Computed values

Task: estimate the r2SCAN + SOC result for mobile electrons in Ba1 Dy2 O5 Pd1 (P4/mbm).
Answer: Seebeck coefficient at 900 K (doping 1e+18 per cm³) -817 μV/K, Seebeck coefficient at 900 K (doping 1e+19 per cm³) -618 μV/K, Seebeck coefficient at 900 K (doping 1e+20 per cm³) -420 μV/K and Seebeck coefficient at 900 K (doping 1e+21 per cm³) -218 μV/K